First-principles data

When RuLaGe (P4/nmm) is calculated with DFT (PBEsol), the near-Fermi-level density of states (DOS, window half-width ≈ 0.4 eV) is 0.710 states/eV per atom, the VRH shear modulus G is 37.77 GPa, the Young's modulus (Voigt–Reuss–Hill average) is 97.86 GPa, the c11 is 170.3 GPa, the c12 is 73.66 GPa and the c13 is 42.37 GPa.

When HgAuAgLi2Hf (Pc) (2 + 2 superlattice) is calculated with r2SCAN meta-GGA, the V/N is 17.9 Å³ per atom.

When SnTe2 (P63mc) is calculated with DFT (PBEsol), the near-Fermi-level density of states (DOS, window half-width ≈ 0.4 eV) is 0.559 states/eV per atom.

When Bi2CoY (P4/nmm) is calculated with MACE-MPA-0 (machine-learned potential), the V/N is 23.9 Å³ per atom.

We ran HSE06+BSE on ZrCa2SiO6 (P4/mmm) (2 + 2 superlattice) and found that its refractive index at 589 nm including excitonic effects is 2.108.

When VNbC2 (Pmmm) (3 + 3 superlattice) is calculated with r2SCAN meta-GGA, the E_form is -0.58 eV per atom.

When Na2TiAlTe4 (P-3m1) (1 + 1 superlattice) is calculated with r2SCAN meta-GGA, the E_form is -0.87 eV per atom.

When AlZnAu2Sc4 (R-3m) is calculated with HISS, the V/N is 19.3 Å³ per atom.

When MgCdTe2 (P-3m1) (3 + 3 superlattice) is calculated with DFT-LDA, the near-Fermi-level density of states (DOS, window half-width ≈ 0.4 eV) is 0.163 states/eV per atom.

We ran PBEsol+DMFT on PdCo4 (Immm) and found that its maximum long-time d-shell magnetic moment in the paramagnetic phase is 1.096 μB, its max. instantaneous d moment is 1.714 μB and its ratio of the quasiparticle effective mass to the band mass is 2.671.

We ran r2SCAN meta-GGA on Pt2TiZrSi4 (Amm2) (1 + 1 superlattice) and found that its V/N is 15.9 Å³ per atom.

We ran OFR2 on RhMn3Ti4 (P4/mmm) and found that its near-Fermi-level density of states (DOS, window half-width ≈ 0.4 eV) is 0.877 states/eV per atom.